First-principles data

[r2SCAN+rVV10] IrSbXeF12 (No. 9): formation enthalpy = -1.79 eV/atom